Computed values

Within r2SCAN+rVV10, Ge2Sc2O5 in P-3m1, No. 164 is found to have a theoretical density of 4.528 g cm⁻³, an average distance from each atom to its closest neighbor of 2.191 Å, an a-axis length of 3.239 Å, a c-axis lattice parameter of 12.72 Å and a mean bond length between the Sc site and its 3 nearest neighbours of 2.003 Å. In5ScN6 in P31m, No. 157 was studied in GFN1-xTB (tight binding), where its isotropic shear modulus μ (Hill approximation) equals 27.22 GPa, its Young's modulus (Voigt–Reuss–Hill average) equals 73.34 GPa, its single-crystal elastic constant C11 equals 133.2 GPa, its single-crystal elastic constant C12 equals 69.39 GPa, its single-crystal elastic constant C13 equals 48.32 GPa and its single-crystal elastic constant C33 equals 125.2 GPa. RuCoSi4 in R-3m, No. 166 was studied in MACE-MPA-0 (machine-learned potential), where its mean atomic volume equals 14.0 Å^3/atom. Within HSE06@PBE, RbNaCO3 in P3m1, No. 156 (under uniaxial strain of -1.5% in the [0001] direction, other dimensions fixed) is found to have a computed band gap of 4.78 eV. HfSi3C2Ge2 in Cmm2 was studied in AM05 (remark: doubtful: it includes the strain energy of another functional's geometry), where its ΔE_f equals 0.19 eV per atom. Co2NiCu in Imm2, No. 44 was studied in DFT-PBEsol, where its D(E) averaged from about 0.2 eV below to about 0.2 eV above E_F equals 1.093 states/eV per atom, its average v_F equals 2.565 10⁵ m/s, its spin polarisation in the vicinity of the Fermi level equals -71.29 % and its maximum spin magnetic moment on a single atom equals 1.627 μB. In experiments on SiO2 (stishovite, P42/mnm) at ambient pressure, the bulk modulus is 300 GPa (isothermal). stishovite (SiO2) in P42/mnm (at 8 GPa) was studied in MACE-MPA-0+D3(BJ) (machine-learned potential), where its incompressibility equals 332 GPa. InSc3N4 in P-6m2, No. 187 (shear strain of +2.25% between the [11-20] and [0001] directions) was studied in DFT-PBE, where its average distance from each atom to its closest neighbor equals 2.161 Å, its minimum distance from N to its nearest neighbors equals 2.161 Å and its longest N–X distance (X = first-shell neighbor) equals 2.407 Å. Sr2ZrO4 in Pbam, No. 55 (under biaxial strain of -0.5% in the (010) plane) was studied in MACE-MPA-0+D3(BJ) (machine-learned potential), where its mean atomic volume equals 15.0 Å^3/atom. potassium germanium fluoride (K2GeF6) in P-3m1, No. 164 (uniaxially strained by -0.5% along [0001]) was studied in HSE06@PBE, where its computed minimum direct energy gap equals 8.480 eV. Within DFT-PBE, wurtzite GaN in P63mc (+4.5% biaxial strain in the (0001) plane, other dimensions held) is found to have a min. optical phonon freq. at Γ (imag. as negative) of 136.9 cm⁻¹. Within DFT-HSE06, a free-standing 2D crystal of yttrium triiodide (YI3) (same cell size and shape as BiI3) is found to have a computed band gap of 4.29 eV.